DFT results

We ran harmonic transition-state theory on RPBE//rev-vdW-DF2 on *SiF3N(CH3)2 → *SiF2N(CH3)2 + *F on Mo5Si3(110) (Si-terminated) and found that its log10 of the backward rate constant in s⁻¹ (300 °C, per site at unit coverages) is -0.1 and its log10 of the reaction probability per collision from the gas (300 °C) is -20.6.
We ran optB88-vdW//rev-vdW-DF2 on the bond-breaking step IrF6* → IrF5* + F* on hydrogen-precovered iridium (211), 5.5 H nm⁻² (surface cell area 1.09 nm²) (remark: the same calculation in rev-vdW-DF2 missed its lab check on clean surfaces' barriers) and found that its activation barrier from the adsorbed reactant is 0.33 eV and its energy of the transition state relative to the gas-phase reactant is -1.94 eV.
When a regular Si-O bond near the interface of orthorhombic Hf0.5Zr0.5O2(100) on amorphous SiO2 (0.1 Å into the amorphous SiO2 from interface 2, total charge 0, reaction: among the atoms of Si-O + H2, a step that breaks Si-O and H-H and forms Zr-O, Si-H and O-H) is calculated with DFT-HSE06 (remark: one path at one site in one model; a more direct path may be much lower; not checked against measurements), the energy of the transition state relative to the neutral site alone and H2 in the gas is 2.66 eV.
We ran HSE06//r2SCAN+rVV10 on the initially bare monoclinic WO3 (001) surface after exchanging 0.9 O nm⁻² for 2 Cl apiece (1.08 nm² surface cell) and found that its shift of the vacuum level from the unmodified surface (against the potential deep in the slab) is 0.30 eV.
When the gas-phase oxidative addition Rh(EtCp) + CH4 → RhH(EtCp)(CH3) is calculated with ωB97X-D3(BJ), the C-H distance (broken bond, in the product) is 2.34 Å, the C-H Mayer bond order (broken bond, in the product) is 0.07, the Rh-C distance (new bond in the product) is 2.02 Å, the Rh-C Mayer bond order (new bond in the product) is 0.97, the Rh-H distance (new bond in the product) is 1.56 Å and the Rh-H Mayer bond order (new bond in the product) is 0.88.
When the protolytic cleavage of a ligand from NbBr5 by HN(CH3)2 yielding Nb(N(CH3)2)Br4 and HBr in the gas phase is calculated with ωB97X-D3(BJ), the Nb-Br distance (reacting bond in the first reactant) is 2.45 Å, the Nb-Br Mayer bond order (reacting bond in the first reactant) is 1.16, the Hirshfeld charge on the Nb in the first reactant is 0.61 e, the H-N distance (reacting bond in the second reactant) is 1.01 Å and the H-N Mayer bond order (reacting bond in the second reactant) is 0.98.
When an O vacancy with one H 3.3 Å away (charge 0; as H on metal; the missing O was bonded to 1 In, 1 Ga and 1 Zn; the metals nearest to the vacant site are In at 1.7 Å, Zn at 2.1 Å, In at 2.2 Å, Ga at 3.4 Å and In at 3.5 Å) in a-In–Ga–Zn–O with cation ratio In:Ga:Zn = 2:1:2 is calculated with HSE06 on r2SCAN geometries (remark: not checked against measurements; a learned potential made the glass; this form is never the stable one in HSE06), the standard deviation of the whole ESR pattern from In, Ga and H hyperfine splittings is 441.0 mT, the standard deviation of the whole ESR pattern from In, Ga and H hyperfine splittings (without the nucleus that adds most) is 37.0 mT and the participation ratio of the spin (as a share of a cell of about 160 atoms) is 0.036.
We ran PBEsol on HSE06 geometries on Ti at the Hf position adjacent to a vacancy on the O sublattice in ferroelectric orthorhombic HfO2 (charge +1, spin 1/2, on the O site with 4 Hf at a mean 2.18 Å, about C1 symmetry, nucleus: O with 3 Hf at 2.03 to 2.13 Å, 2.99 Å from the atom with the most spin) (remark: the electron may be partly the host's own) and found that its isotropic ¹⁷O hyperfine coupling a is -3.27 MHz, its axial ¹⁷O hyperfine coupling b (A∥ = a + 2b) is -0.60 MHz, its quadrupole coupling eQVzz/h of ¹⁷O is 1.41 MHz and its net spin on the atom (in its Voronoi cell) is 0.005 electrons.
We ran DFT-HSE06 on Al on Si's site with added H near the interface of nitrided SiO2 on 4H-SiC(11-20) (2.1 Å deep in the 4H-SiC, measured from interface 1) (remark: one site in one model; a metastable level; the passivant doesn't stay bonded at the defect; its depth differs with its charge; this method missed its lab check) and found that its transition level above valence band of 4H-SiC (-1/-2) is 2.21 eV.
We ran DD-PBE0 on HSE06 geometries on Ni at the Y position in cubic Y2O3 (charge 0, spin 1/2, on the Y site with 6 O at a mean 2.28 Å, about Ci symmetry, nucleus: Y with 6 O at 2.24 to 2.34 Å, 3.4 Å from the atom with the most spin, mean of 2 alike) and found that its net spin on the atom (in its Voronoi cell) is 0.002 electrons.
When Sr at the Hf position adjacent to W at the Hf position in HfZrO4 (Pc) (polar orthorhombic phase, Hf and Zr in alternate (001) planes, charge -2, spin 1, about C1 symmetry, nucleus: Zr with 7 O at 2.04 to 2.25 Å, 3.43 Å from the atom with the most spin) is calculated with DD-PBE0 on HSE06 geometries (remark: hardly checked against measurements for such a metal; the isotropic part lacks core polarization), the axial ⁹¹Zr hyperfine coupling b (A∥ = a + 2b) is 0.28 MHz.
We ran DFT-HSE06 on Hf on Si's site near the interface of monoclinic HfO2(001) on amorphous SiO2 (d = 2.6 Å from interface 2 into a-SiO2, local coordination 4 × O) (remark: one site in one model; its depth differs with its charge) and found that its net spin moment (charge state +2) is 0.00 μB, its length of the Hf atom's shortest bond, to O (charge state +2) is 1.956 Å and its intrinsic atomic orbital (IAO) charge of the Hf atom (charge state +2) is 1.67 e.
When brittle cleavage along a (111) sheet of Hf solutes occupying Rh lattice sites in Rh (Fm-3m) (Hf coverage 4.0 atoms nm⁻² or 1 per 4 primitive 1×1 cells, no net cell charge, cleavage through a 2.19 Å interlayer gap) is calculated with r2SCAN+rVV10 on r2SCAN geometries (remark: not checked against measurements; r2SCAN probably overstates the clean faces' magnetism), the change in the rigid work of separation per Hf atom (from the pure crystal's) is 0.14 eV, the peak traction (in rigid separation, estimated at r2SCAN's peak opening) is 36.1 GPa and the relative change in the peak traction (from the pure crystal's, estimated at r2SCAN's peak opening) is -2.5 %.
When polar o-Hf0.5Zr0.5O2 co-doped on the cation sublattice with Mg (6.25%) and Nb (12.5%) (zero stress, single Hf13Zr13Nb4Mg2O64 SQS, homogeneous polarization switching via Pbcm, O ions crossing the cation planes) is calculated with r2SCAN+rVV10 (remark: not checked against measurements), the switching barrier is 143.8 meV per formula unit, the energy of the reversed state relative to the start, with the dopants left in place is 4.8 meV per formula unit and the spontaneous polarization (half the charge switched along c) is 69.0 μC/cm².
We ran PW6B95-D3(BJ)//ωB97X-D3(BJ) on the Rh(CH3)F5···In(CH3)2F product complex formed by gas-phase ligand exchange between RhF6 and In(CH3)3 (multiplicity = 4) (remark: not checked against measurements) and found that its enthalpy at 298 K relative to the separated reactants is -484.9 kJ/mol.
When the etch step (*N)2SiF2 + HCl(g) + NH3(g) → (*N)SiClF2 + *NH + NH3(g) (HCl breaking the Si-N back bond, with NH3 as the proton's relay; once the site has reacted with 1 HF; the site also has a dative bond to *NH2) on β-Si3N4(0001) with 6.0 NH2 and 6.0 NH per nm² (1.50 nm² cell) is calculated with rev-vdW-DF2//r2SCAN+rVV10 (remark: r2SCAN+rVV10 missed its lab check on barriers; a higher saddle may lie on the way; other bonds change too; the saddle covers only a later part of the step; the saddle covers only part of the step), the reverse barrier (from an intermediate) is 1.87 eV.
When a Rh adatom on Ag(100) is calculated with transition-state theory on RPBE with r2SCAN+rVV10's prefactor (remark: the same calculation in r2SCAN+rVV10 missed its lab check on barriers), the rate per path of hopping in the easiest direction (25 °C) is 0.0027 s⁻¹, the rate per path of hopping in the easiest direction (100 °C) is 2.9 s⁻¹, the rate per path of hopping in the easiest direction (250 °C) is 8200 s⁻¹ and the rate per path of hopping in the easiest direction (400 °C) is 670000 s⁻¹.
When Hf at the Al position adjacent to Zr at the Al position in sapphire (Al2O3) (charge -1, spin 1/2, about C1 symmetry, nucleus: Zr with 6 O at 2.08 to 2.23 Å, part of the defect and with the most spin) is calculated with DD-PBE0 on HSE06 geometries (remark: hardly checked against measurements for such a metal; much of the isotropic part may be the PAW potential's error; the isotropic part is numerically unsure by about 3 MHz; the orbital term is left out, and may be large; the isotropic part lacks core polarization), the isotropic ⁹¹Zr hyperfine coupling a is 38.9 MHz.
When the N-decorated V_O near the interface between Al2O3 and Al0.25Ga0.75N(0001) (depth 1.1 Å in a-Al2O3 from interface 2 with the N face (000-1) of Al0.25Ga0.75N) is calculated with DFT-r2SCAN (remark: one site in one model; a nearby site is lower; a lower state of another sort isn't counted; a lower structure may be missing; not checked against measurements), the binding energy (positive if bound) relative to a free N atom (Fermi level at the VBM of Al0.25Ga0.75N) is 4.15 eV.
We ran DFT-PBEsol on the band of the antisymmetric C-H stretch of CH3 bonded to O (mixed with the symmetric C-H stretch of CH3 bonded to C; 2 modes per cell) at the reacting site after the step Si-H* + Hf(MeCp)2Me(OMe) → Si-Hf(MeCp)2(OMe)* + CH4 on Si(100)-(2×1) with the dangling bond of each dimer atom saturated by H (cell area 1.2 nm²) (remark: not checked against measurements; the product may have lower forms) and found that its infrared intensity (per cell, field normal to the surface) is 9.9 km/mol.
We ran PBEsol on r2SCAN geometries on vacancy-mediated migration of Ca in WSi2 (I4/mmm) (at a Si lattice site with a paired Si vacancy, rich limits bounded by the pure elements or by spontaneously forming vacancies, no competing compounds included) (remark: the same calculation in r2SCAN missed its lab check; may not be converged with the cell's size; diffusion in real samples may be far faster) and found that its activation energy of diffusion with equilibrium vacancies (W-rich) is 2.13 eV and its activation energy of diffusion with equilibrium vacancies (Si-rich) is 2.80 eV.
When a Si atom (bonded to 4 O at 1.59 to 1.63 Å; bonded to the added O; 4.3 Å into the amorphous SiO2 from the interface) at a Si dangling bond (backed by three O) with added OH (charge 0; 4.5 Å into the amorphous SiO2 from the interface) in a stack of SiO2 on Si0.75Ge0.25(110) biaxially strained to the Si lattice constant is calculated with PBEsol ΔSCF on HSE06 geometries (remark: atoms' shifts narrowly missed their lab check; one small model of the interface; the frozen core made Si's shifts 12% too large in test molecules; includes this model's interface dipole), the core-level Si 2p binding-energy shift (relative to the mean line inside the Si0.75Ge0.25 without the defect) is 3.11 eV, the initial-state part of the Si 2p shift (relative to the mean line inside the Si0.75Ge0.25 without the defect) is 0.73 eV and the final-state (screening) part of the Si 2p shift (relative to the mean line inside the Si0.75Ge0.25 without the defect) is 2.38 eV.
When a surface Ni atom (bonded to 5 Si, and to Sn of the adsorbate; level with the adsorbate-free surface's top heavy atom) beside intact adsorbed Sn(NMe2)4 on clean NiSi(010) (Pnma setting, b the shortest axis) (surface concentration Γ = 0.44 nm⁻²) is calculated with PBEsol ΔSCF on r2SCAN+rVV10 geometries (remark: its lab check passed, but had no case like this; the thin slab distorts; the surface is metastable, as it has a lower form; its calibration, in a metal, may not carry over; at best metastable, as a reacted form is lower), the core-level Ni 2p3/2 binding energy (from the Fermi level, calibrated to one measured line) is 852.87 eV.
When the second transition state in the aqueous cleavage of the Si-H bond of Si(CH3)3-H (a cluster model of hydrogen-rich SiC or SiCO) by water (3 further explicit waters, in pure water, direct path with no adduct; at this point: H transfer) is calculated with ωB97M-V/SMD//B3LYP-D4, the intrinsic atomic orbital charge on the central Si is 1.58 e and the intrinsic atomic orbital charge on the leaving H is -0.56 e.
We ran DFT-HSE06 on an interstitial Ir atom in 4H-SiC (4H polytype, charge +2, spin 1/2, about Cs symmetry, nucleus: C with 4 Si at 1.86 to 2.04 Å and 1 Ir at 2.22 Å, 2.22 Å from the atom with the most spin) (remark: this charge is never the stable one; sensitive to the k-mesh) and found that its principal ¹³C hyperfine value (smallest in size) is 27.8 MHz, its principal ¹³C hyperfine value (middle in size) is 28.3 MHz, its principal ¹³C hyperfine value (largest in size) is 45.4 MHz and its core-polarization part of the isotropic ¹³C hyperfine coupling is -4.53 MHz.
We ran ωB97X-D3(BJ) on the product complex of the gas-phase abstraction WH2Cp2 + F → WHCp2 + HF (doublet spin state) and found that its W-H distance (bond that the reaction breaks) is 2.54 Å, its W-H Mayer bond order (bond that the reaction breaks) is 0.07, its F-H distance (bond that the reaction forms) is 0.96 Å and its F-H Mayer bond order (bond that the reaction forms) is 0.89.
When the reaction Mg(CH3)* + F* + CH4(g) → Mg(CH3)2* + HF(g) at a top Mg atom (originally bonded to 3 O and 3 F) on fluorinated MgO(111), with 13.1 F per nm² (1.22 nm² surface cell) is calculated with RPBE//r2SCAN+rVV10 (remark: not checked against measurements), the reaction energy of the ligand's uptake is 3.37 eV.
When the aqueous reaction NH2OH + Si(GeH3)4 → Si(GeH3)3(ONH2) + GeH4 (undissociated molecules at 1 mol/L in pure water, no explicit solvent) is calculated with LC-ωPBE-D3(BJ)/SMD//B3LYP-D4 (remark: checked against only a few measurements), the Gibbs energy of reaction at 25 °C is -21.5 kJ/mol.
When the exit-channel complex of the gas-phase protolysis WF6 + CH3C(O)OH ⟶ W(CH3C(O)O)F5 + HF (singlet spin state) is calculated with PW6B95-D3(BJ)//ωB97X-D3(BJ) (remark: not checked against measurements), the enthalpy at 298 K relative to the separated reactants is 15.6 kJ/mol.
When an In atom (bonded to 4 O; to 5 O without the defect; 3.79 Å from the defect) at an O vacancy holding one H (charge +1; as H on metal; the missing O was bonded to 1 In, 1 Ga and 2 Zn; nearest metals Zn at 1.9 Å, Zn at 2.0 Å, Ga at 2.1 Å, In at 2.4 Å and In at 3.3 Å) in a-In–Ga–Zn–O with cation ratio In:Ga:Zn = 2:3:1 is calculated with HSE06 on r2SCAN geometries (remark: such values missed their lab check, which had only other elements; a learned potential made the glass), the quadrupole coupling C_Q of ¹¹⁵In is 632 MHz.
We ran LAK on r2SCAN geometries on an O atom (neighbours Ga at 1.82 Å (which has 5 O), Ga at 1.85 Å (4 O), In at 2.47 Å (6 O); 2.35 Å from the defect) at an O vacancy with one H 2.8 Å away (charge -1; as H on metal; the missing O was bonded to 3 In; the metals nearest to the vacant site are In at 1.6 Å, In at 1.8 Å, In at 2.3 Å, In at 3.2 Å and Ga at 3.6 Å) in amorphous In-Ga-Zn oxide (In:Ga:Zn = 3:1:1) (remark: such values missed their lab check; a learned potential made the glass; it may ionize in a larger cell; metals trap two of the electrons, and in HSE06 such forms are almost never as stable as charge +1) and found that its quadrupole coupling C_Q of ¹⁷O is 5.04 MHz and its field-gradient asymmetry η is 0.22.
When a surface Si atom (bonded to H and 2 O, and to O of the adsorbate; 0.4 Å above the adsorbate-free surface's top heavy atom) beside adsorbed atomic O on SiO2(101) (α-cristobalite) with 4.9 Si-H per nm² (surface concentration Γ = 0.61 nm⁻²) is calculated with r2SCAN+rVV10 (remark: at best metastable, as a reacted form is lower; a bond of the surface opens), the bond length Si-H is 1.47 Å, the bond length Si-O is 1.61 Å and the bond length Si-O (to the adsorbate) is 1.67 Å.